Computed values

formula; space group; method; plasma energy [eV]; RMS Fermi velocity [×10⁵ m/s]; figure of merit ρ_0λ [×10⁻¹⁶ Ω m²]; ħω_p,min [eV]; maximum plasma frequency [eV]; ρ × λ (best axis) [×10⁻¹⁶ Ω m²]
Th2ScB6C3; P6/mmm; r2SCAN; 4.32; 5.94; 16.5; 4.27; 4.42; 16.2
Nb4SiC2; Cmcm; r2SCAN; 2.88; 3.48; 22.3; 2.69; 3.08; 20.0
Mn3Fe9Co; P1; r2SCAN; 3.97; 3.35; 13.5; 2.93; 5.38; 7.81
Nb-Ru-In compound Nb2Ru3In; P4/mmm; r2SCAN; 3.17; 3.11; 17.0; 0.65; 3.86; 11.6